DFT results

Q: What does r²SCAN+rVV10 give for melt-quenched amorphous Si0.5C0.319N0.181:H (6 at.% H, mass density 2.497 g cm⁻³) (remark: a learned potential made the glass)?
A: The vibrational specific heat (harmonic, T = 500 K) is 1.03 J/(g K) and the vibrational specific heat (harmonic, T = 600 K) is 1.09 J/(g K).

Task: estimate the r²SCAN+rVV10 result for melt-quenched amorphous germanium-selenium-sulfur (28 at.% Ge, 16 at.% Se and 56 at.% S) (remark: a learned potential made the glass).
Answer: vibrational specific heat (harmonic, T = 100 K) 0.261 J/(g K), vibrational specific heat (harmonic, T = 150 K) 0.338 J/(g K), vibrational specific heat (harmonic, T = 200 K) 0.387 J/(g K), vibrational specific heat (harmonic, T = 250 K) 0.417 J/(g K), vibrational specific heat (harmonic, T = 300 K) 0.436 J/(g K) and vibrational specific heat (harmonic, T = 400 K) 0.458 J/(g K)

Task: estimate the r²SCAN+rVV10 result for melt-quenched amorphous silicon-arsenic-selenium (23 at.% Si, 27 at.% As and 50 at.% Se) (remark: a learned potential made the glass).
Answer: vibrational specific heat (harmonic, T = 100 K) 0.222 J/(g K), vibrational specific heat (harmonic, T = 150 K) 0.276 J/(g K), vibrational specific heat (harmonic, T = 200 K) 0.309 J/(g K), vibrational specific heat (harmonic, T = 250 K) 0.329 J/(g K), vibrational specific heat (harmonic, T = 300 K) 0.342 J/(g K) and vibrational specific heat (harmonic, T = 400 K) 0.356 J/(g K)

Q: What does r²SCAN+rVV10 give for amorphous Sn29In28Ga26Si17 oxide (remark: a learned potential made the glass)?
A: The vibrational specific heat (harmonic, T = 500 K) is 0.508 J/(g K) and the vibrational specific heat (harmonic, T = 600 K) is 0.528 J/(g K).

Task: estimate the r²SCAN+rVV10 result for melt-quenched amorphous Zn-Sn-In-W-O (cation ratio Zn:Sn:In:W = 46:23:17:14) (remark: a learned potential made the glass).
Answer: vibrational specific heat (harmonic, T = 100 K) 0.182 J/(g K), vibrational specific heat (harmonic, T = 150 K) 0.259 J/(g K), vibrational specific heat (harmonic, T = 200 K) 0.317 J/(g K), vibrational specific heat (harmonic, T = 250 K) 0.359 J/(g K), vibrational specific heat (harmonic, T = 300 K) 0.391 J/(g K) and vibrational specific heat (harmonic, T = 400 K) 0.431 J/(g K)

Task: estimate the r²SCAN+rVV10 result for amorphous B74N26 at 3.061 g/cm³ (remark: a learned potential made the glass; the glass is under strong stress).
Answer: vibrational specific heat (harmonic, T = 100 K) 0.0933 J/(g K), vibrational specific heat (harmonic, T = 150 K) 0.256 J/(g K), vibrational specific heat (harmonic, T = 200 K) 0.463 J/(g K), vibrational specific heat (harmonic, T = 250 K) 0.678 J/(g K), vibrational specific heat (harmonic, T = 300 K) 0.882 J/(g K) and vibrational specific heat (harmonic, T = 400 K) 1.22 J/(g K)

Q: What does r²SCAN+rVV10 give for melt-quenched amorphous germanium-tellurium-selenium (34 at.% Ge, 23 at.% Te and 43 at.% Se) (remark: a learned potential made the glass)?
A: The vibrational specific heat (harmonic, T = 100 K) is 0.201 J/(g K), the vibrational specific heat (harmonic, T = 150 K) is 0.237 J/(g K), the vibrational specific heat (harmonic, T = 200 K) is 0.255 J/(g K), the vibrational specific heat (harmonic, T = 250 K) is 0.264 J/(g K), the vibrational specific heat (harmonic, T = 300 K) is 0.270 J/(g K) and the vibrational specific heat (harmonic, T = 400 K) is 0.276 J/(g K).

Task: estimate the r²SCAN+rVV10 result for melt-quenched amorphous Sr-doped SiO2 (7 cation % Sr) (remark: a learned potential made the glass; the cells have voids).
Answer: vibrational specific heat (harmonic, T = 500 K) 0.911 J/(g K) and vibrational specific heat (harmonic, T = 600 K) 0.971 J/(g K)

Q: What does r²SCAN+rVV10 give for amorphous B48Al29P14Si9 oxide (remark: a learned potential made the glass)?
A: The vibrational specific heat (harmonic, T = 500 K) is 1.08 J/(g K) and the vibrational specific heat (harmonic, T = 600 K) is 1.16 J/(g K).

Task: estimate the r2SCAN meta-GGA result for amorphous cobalt-scandium-boron (73 at.% Co, 5 at.% Sc and 22 at.% B) (remark: a learned potential made the glass).
Answer: vibrational specific heat (harmonic, T = 100 K) 0.230 J/(g K), vibrational specific heat (harmonic, T = 150 K) 0.327 J/(g K), vibrational specific heat (harmonic, T = 200 K) 0.386 J/(g K), vibrational specific heat (harmonic, T = 250 K) 0.423 J/(g K), vibrational specific heat (harmonic, T = 300 K) 0.448 J/(g K) and vibrational specific heat (harmonic, T = 400 K) 0.477 J/(g K)

Q: What does r²SCAN+rVV10 give for amorphous Ge38S62 (remark: a learned potential made the glass)?
A: The vibrational specific heat (harmonic, T = 500 K) is 0.503 J/(g K) and the vibrational specific heat (harmonic, T = 600 K) is 0.509 J/(g K).

Task: estimate the r²SCAN+rVV10 result for melt-quenched amorphous Si0.869B0.131:H (16 at.% H, mass density 2.262 g cm⁻³) (remark: a learned potential made the glass).
Answer: vibrational specific heat (harmonic, T = 100 K) 0.308 J/(g K), vibrational specific heat (harmonic, T = 150 K) 0.485 J/(g K), vibrational specific heat (harmonic, T = 200 K) 0.626 J/(g K), vibrational specific heat (harmonic, T = 250 K) 0.730 J/(g K), vibrational specific heat (harmonic, T = 300 K) 0.806 J/(g K) and vibrational specific heat (harmonic, T = 400 K) 0.904 J/(g K)

Q: What does r²SCAN+rVV10 give for melt-quenched amorphous germanium-antimony-selenium-sulfur (12 at.% Ge, 26 at.% Sb, 13 at.% Se and 49 at.% S) (remark: a learned potential made the glass)?
A: The vibrational specific heat (harmonic, T = 100 K) is 0.228 J/(g K), the vibrational specific heat (harmonic, T = 150 K) is 0.284 J/(g K), the vibrational specific heat (harmonic, T = 200 K) is 0.316 J/(g K), the vibrational specific heat (harmonic, T = 250 K) is 0.334 J/(g K), the vibrational specific heat (harmonic, T = 300 K) is 0.346 J/(g K) and the vibrational specific heat (harmonic, T = 400 K) is 0.358 J/(g K).

Q: What does r²SCAN+rVV10 give for melt-quenched amorphous silicon-arsenic-tellurium-sulfur (14 at.% Si, 9 at.% As, 71 at.% Te and 6 at.% S) (remark: a learned potential made the glass)?
A: The vibrational specific heat (harmonic, T = 100 K) is 0.178 J/(g K), the vibrational specific heat (harmonic, T = 150 K) is 0.203 J/(g K), the vibrational specific heat (harmonic, T = 200 K) is 0.216 J/(g K), the vibrational specific heat (harmonic, T = 250 K) is 0.224 J/(g K), the vibrational specific heat (harmonic, T = 300 K) is 0.229 J/(g K) and the vibrational specific heat (harmonic, T = 400 K) is 0.234 J/(g K).

Q: What does r²SCAN+rVV10 give for melt-quenched amorphous Ba-doped SiO2 (16 cation % Ba) (remark: a learned potential made the glass)?
A: The vibrational specific heat (harmonic, T = 500 K) is 0.754 J/(g K) and the vibrational specific heat (harmonic, T = 600 K) is 0.800 J/(g K).

Q: What does r²SCAN+rVV10 give for melt-quenched amorphous Nb-Ti-Si-O (cation ratio Nb:Ti:Si = 47:38:15) (remark: a learned potential made the glass)?
A: The vibrational specific heat (harmonic, T = 500 K) is 0.685 J/(g K) and the vibrational specific heat (harmonic, T = 600 K) is 0.714 J/(g K).

Q: What does r²SCAN+rVV10 give for an amorphous solid of 65.0% SiO2, 5.0% B2O3, 17.6% Na2O, 7.5% CaO, 4.9% MgO by moles (remark: a learned potential made the glass)?
A: The vibrational specific heat (harmonic, T = 500 K) is 1.01 J/(g K) and the vibrational specific heat (harmonic, T = 600 K) is 1.07 J/(g K).

Q: What does r²SCAN+rVV10 give for melt-quenched amorphous germanium-antimony-tellurium (15 at.% Ge, 13 at.% Sb and 72 at.% Te) (remark: a learned potential made the glass)?
A: The vibrational specific heat (harmonic, T = 500 K) is 0.208 J/(g K) and the vibrational specific heat (harmonic, T = 600 K) is 0.209 J/(g K).

Q: What does r²SCAN+rVV10 give for melt-quenched amorphous (Zr0.44Ge0.37Hf0.19)O2 (remark: a learned potential made the glass)?
A: The vibrational specific heat (harmonic, T = 500 K) is 0.495 J/(g K) and the vibrational specific heat (harmonic, T = 600 K) is 0.514 J/(g K).

Task: estimate the r2SCAN meta-GGA result for amorphous cobalt-zirconium (83 at.% Co and 17 at.% Zr) (remark: a learned potential made the glass).
Answer: vibrational specific heat (harmonic, T = 500 K) 0.377 J/(g K) and vibrational specific heat (harmonic, T = 600 K) 0.380 J/(g K)

Q: What does r²SCAN+rVV10 give for melt-quenched amorphous gallium-germanium-selenium (25 at.% Ga, 40 at.% Ge and 35 at.% Se) (remark: a learned potential made the glass)?
A: The vibrational specific heat (harmonic, T = 100 K) is 0.220 J/(g K), the vibrational specific heat (harmonic, T = 150 K) is 0.272 J/(g K), the vibrational specific heat (harmonic, T = 200 K) is 0.296 J/(g K), the vibrational specific heat (harmonic, T = 250 K) is 0.310 J/(g K), the vibrational specific heat (harmonic, T = 300 K) is 0.317 J/(g K) and the vibrational specific heat (harmonic, T = 400 K) is 0.325 J/(g K).

Q: What does r²SCAN+rVV10 give for melt-quenched amorphous gallium-germanium-tellurium-selenium (30 at.% Ga, 25 at.% Ge, 12 at.% Te and 33 at.% Se) (remark: a learned potential made the glass)?
A: The vibrational specific heat (harmonic, T = 100 K) is 0.213 J/(g K), the vibrational specific heat (harmonic, T = 150 K) is 0.257 J/(g K), the vibrational specific heat (harmonic, T = 200 K) is 0.277 J/(g K), the vibrational specific heat (harmonic, T = 250 K) is 0.288 J/(g K), the vibrational specific heat (harmonic, T = 300 K) is 0.295 J/(g K) and the vibrational specific heat (harmonic, T = 400 K) is 0.301 J/(g K).

Task: estimate the r²SCAN+rVV10 result for melt-quenched amorphous Si0.296C0.568N0.136:H (19 at.% H, mass density 2.777 g cm⁻³) (remark: a learned potential made the glass).
Answer: vibrational specific heat (harmonic, T = 500 K) 1.16 J/(g K) and vibrational specific heat (harmonic, T = 600 K) 1.28 J/(g K)

Task: estimate the r²SCAN+rVV10 result for melt-quenched amorphous IGZO (Zn:In:Ga = 43:30:27) (remark: a learned potential made the glass).
Answer: vibrational specific heat (harmonic, T = 100 K) 0.202 J/(g K), vibrational specific heat (harmonic, T = 150 K) 0.290 J/(g K), vibrational specific heat (harmonic, T = 200 K) 0.356 J/(g K), vibrational specific heat (harmonic, T = 250 K) 0.405 J/(g K), vibrational specific heat (harmonic, T = 300 K) 0.440 J/(g K) and vibrational specific heat (harmonic, T = 400 K) 0.483 J/(g K)

Task: estimate the r²SCAN+rVV10 result for amorphous Si57H43 at 1.873 g/cm³ (remark: a learned potential made the glass).
Answer: vibrational specific heat (harmonic, T = 500 K) 1.14 J/(g K) and vibrational specific heat (harmonic, T = 600 K) 1.21 J/(g K)

Q: What does r²SCAN+rVV10 give for melt-quenched amorphous antimony-selenium (9 at.% Sb and 91 at.% Se) (remark: a learned potential made the glass)?
A: The vibrational specific heat (harmonic, T = 100 K) is 0.223 J/(g K), the vibrational specific heat (harmonic, T = 150 K) is 0.258 J/(g K), the vibrational specific heat (harmonic, T = 200 K) is 0.275 J/(g K), the vibrational specific heat (harmonic, T = 250 K) is 0.284 J/(g K), the vibrational specific heat (harmonic, T = 300 K) is 0.289 J/(g K) and the vibrational specific heat (harmonic, T = 400 K) is 0.294 J/(g K).

Q: What does r2SCAN meta-GGA give for amorphous Fe48P25Co22Si5 (remark: a learned potential made the glass)?
A: The vibrational specific heat (harmonic, T = 500 K) is 0.488 J/(g K) and the vibrational specific heat (harmonic, T = 600 K) is 0.494 J/(g K).

Task: estimate the r²SCAN+rVV10 result for melt-quenched amorphous Hf-Ta-Al-O (cation ratio Hf:Ta:Al = 59:22:19) (remark: a learned potential made the glass).
Answer: vibrational specific heat (harmonic, T = 500 K) 0.362 J/(g K) and vibrational specific heat (harmonic, T = 600 K) 0.376 J/(g K)

Task: estimate the r2SCAN meta-GGA result for amorphous Ni50B40Ta10 (remark: a learned potential made the glass).
Answer: vibrational specific heat (harmonic, T = 100 K) 0.181 J/(g K), vibrational specific heat (harmonic, T = 150 K) 0.261 J/(g K), vibrational specific heat (harmonic, T = 200 K) 0.317 J/(g K), vibrational specific heat (harmonic, T = 250 K) 0.357 J/(g K), vibrational specific heat (harmonic, T = 300 K) 0.385 J/(g K) and vibrational specific heat (harmonic, T = 400 K) 0.420 J/(g K)

Q: What does r²SCAN+rVV10 give for melt-quenched amorphous SiC0.111 (mass density 2.368 g cm⁻³) (remark: a learned potential made the glass)?
A: The vibrational specific heat (harmonic, T = 100 K) is 0.277 J/(g K), the vibrational specific heat (harmonic, T = 150 K) is 0.447 J/(g K), the vibrational specific heat (harmonic, T = 200 K) is 0.576 J/(g K), the vibrational specific heat (harmonic, T = 250 K) is 0.667 J/(g K), the vibrational specific heat (harmonic, T = 300 K) is 0.731 J/(g K) and the vibrational specific heat (harmonic, T = 400 K) is 0.809 J/(g K).

Task: estimate the r²SCAN+rVV10 result for melt-quenched amorphous Si34.8B4.1Ba2.5O18.7N39.8 (remark: a learned potential made the glass).
Answer: vibrational specific heat (harmonic, T = 100 K) 0.184 J/(g K), vibrational specific heat (harmonic, T = 150 K) 0.317 J/(g K), vibrational specific heat (harmonic, T = 200 K) 0.439 J/(g K), vibrational specific heat (harmonic, T = 250 K) 0.545 J/(g K), vibrational specific heat (harmonic, T = 300 K) 0.636 J/(g K) and vibrational specific heat (harmonic, T = 400 K) 0.773 J/(g K)

Q: What does r²SCAN+rVV10 give for melt-quenched amorphous Si-B-Al-Ca-O (cation ratio Si:B:Al:Ca = 67:19:8:6) (remark: a learned potential made the glass)?
A: The vibrational specific heat (harmonic, T = 100 K) is 0.276 J/(g K), the vibrational specific heat (harmonic, T = 150 K) is 0.429 J/(g K), the vibrational specific heat (harmonic, T = 200 K) is 0.558 J/(g K), the vibrational specific heat (harmonic, T = 250 K) is 0.666 J/(g K), the vibrational specific heat (harmonic, T = 300 K) is 0.758 J/(g K) and the vibrational specific heat (harmonic, T = 400 K) is 0.900 J/(g K).